Simulation summary

[PBEsol on HSE06 geometries] baddeleyite (zirconia), La_Zr–Cl_O center, charge -1, spin 1/2, on the O site with 3 Zr at a mean 2.09 Å, about C1 symmetry, nucleus: Cl with 2 Zr at 2.46 to 2.49 Å, 2 O at 2.60 to 2.67 Å and 1 La at 2.78 Å, part of the defect, 2.49 Å from the atom with the most spin (remark: the isotropic part lacks core polarization; in a test radical the isotropic part was over 25% off the all-electron value): ³⁵Cl isotropic hyperfine coupling constant = -1.76 MHz, b(³⁵Cl) (with A∥ = a + 2b) = -0.34 MHz
[PBEsol on HSE06 geometries] corundum (alumina), O_i–Cl_O center, charge 0, spin 1/2, about C1 symmetry, nucleus: Cl with 4 Al at 2.16 to 2.31 Å, part of the defect, 3.12 Å from the atom with the most spin (remark: this charge is never the stable one; the isotropic part lacks core polarization; in a test radical the isotropic part was over 25% off the all-electron value): ³⁵Cl isotropic hyperfine coupling constant = -2.31 MHz, b(³⁵Cl) (with A∥ = a + 2b) = 0.15 MHz